Computed values

According to PBE, Al₅GaP₆ in P31m has a mixing enthalpy with respect to P63mc GaP and P63mc AlP of 1.511 meV/atom.